Calculated properties

Crystal	Space group	System	Theory	Remark	Result
triclinic Ba2Pd4SbS7	P1, no. 1	far pair	HISS	doubtful	total spin magnetic moment of the cell 0.000 μ_B
CuSiO3	Pmma	C substituting for O (2-fold site), 1 in 24	r²SCAN+D3(BJ)	not the ground state	total spin magnetic moment of the cell 10 μ_B; largest on-site spin moment 0.889 μ_B
tetragonal Rb2PoBr6	I4/m, no. 87	Te at the Br position (3-fold site), 1 in 24	r²SCAN+D3(BJ)-ATM	-	total spin magnetic moment of the cell 1 μ_B; largest on-site spin moment 0.584 μ_B
monoclinic AgFeZr2F11	C2/m, no. 12	Sc at the Zr position, 1 in 4	GGA-PBEsol	-	total spin magnetic moment of the cell 9 μ_B; largest on-site spin moment 3.834 μ_B
monoclinic Mg3Zn3S4Se2	Cm, no. 8	Al at the Zn position (site 1 of 3), 11.1% Al	HSE	doubtful	total spin magnetic moment of the cell 0.500 μ_B; largest on-site spin moment 0.044 μ_B
In5Ga2P4As3	Cm	neutral As vacancy (site 3 of 3), 42-atom cell	mBEEF	doubtful: the moment doesn't fit the electron count, so bands are partly filled on this k-mesh	total spin magnetic moment of the cell 0.873 μ_B; largest on-site spin moment 0.110 μ_B
monoclinic InTeI	C2/m, no. 12	S at the I position, 1 in 12	rVV10	-	total spin magnetic moment of the cell 0.928 μ_B; largest on-site spin moment 0.330 μ_B
orthorhombic Ca2VN3	Cmc21, no. 36	neutral interstitial vanadium, 36-atom cell	r²SCAN+rVV10	-	total spin magnetic moment of the cell 1 μ_B; largest on-site spin moment 0.422 μ_B
SrNi4O8	R-3m	Si substituting for Ni (site 1 of 2), 1 in 8	HSE	-	total spin magnetic moment of the cell 4 μ_B; largest on-site spin moment 1.665 μ_B
triclinic Sr4Hf3ZrO12	P-1, no. 2	N at the O position (site 6 of 6), 1 in 24	r²SCAN+D3(BJ)	-	total spin magnetic moment of the cell 1 μ_B; largest on-site spin moment 0.696 μ_B
cubic Ba2ZrSnO6	Fm-3m, no. 225	As at the O position, 1 in 24	r²SCAN+D3(BJ)	-	total spin magnetic moment of the cell 1 μ_B; largest on-site spin moment 0.364 μ_B
hexagonal Ni7Ge	P-6m2, no. 187	-	r²SCAN	-	total spin magnetic moment of the cell 7.561 μ_B; largest on-site spin moment 0.779 μ_B
trigonal AlB5N6	P3m1, no. 156	Si at the B position (site 3 of 5), 20% Si	LC-ωPBE	doubtful	total spin magnetic moment of the cell 0.056 μ_B; largest on-site spin moment 0.009 μ_B
Mo2VReTe8	Imm2	neutral Te vacancy (site 2 of 4), 24-atom cell	rVV10	doubtful: the moment doesn't fit the electron count, so bands are partly filled on this k-mesh	total spin magnetic moment of the cell 1.284 μ_B; largest on-site spin moment 0.682 μ_B
chalcopyrite CuAlSe2	-	Ru at the Cu position, 1 in 8	GGA-PBEsol	-	total spin magnetic moment of the cell 3 μ_B; largest on-site spin moment 1.702 μ_B
tetragonal FeBi2	I4/mcm, no. 140	Sn at the Bi position, 1 in 16	DFT-LDA	doubtful	total spin magnetic moment of the cell 17.05 μ_B